formula; symmetry; case; functional; result
monoclinic BaSrBi₆; Cm, monoclinic; -; r2SCAN+rVV10; net magnetic moment μ 0.00 μ_B/atom
(111)-oriented cubic VCoGe surface; F4̄3m, cubic; spin polarization neglected; DFT-r2SCAN; surface energy per unit area 2.38 J m-2